| Compound | Symmetry | System | Functional | Remark | WF [eV] |
|---|---|---|---|---|---|
| Ir2CoAl | - | (11-20) film, about 8 Å thick, with Ag for the outermost Al | DFT (r2SCAN) | doubtful | 4.65 |
| ordered PdIn0.5Ga0.5 | P4/mmm | (110) face, 4.3 Å film | DFT (r2SCAN) | - | 4.60 |
| BaPt2Ga2 | - | (100)-oriented slab, about 9 Å thick, with Sn for the outermost Ga | MS-B86bl | - | 3.25 |
| MgCo4Ge6 | I-42m | (001) face, 4.3 Å film | DFT (r2SCAN) | - | 5.04 |
| Sc4Pd2AuIn | R-3m | (11-20) face, 9.5 Å film | DFT-PBEsol | - | 3.67 |
| Pt2CuGa | I4/mmm | (100) face, 6.0 Å film | HISS+SOC | doubtful: the k-mesh, or the interpolation on it, may be too coarse | 4.96 |
| HfMoN2 | Pnma | (100) surface, 5.4 Å film | hybrid DFT (HSE06) | - | 4.65 |
| PtIn2 | - | (101)-oriented slab, about 11 Å thick, with Ga for the outermost In | DFT (r2SCAN) | - | 4.45 |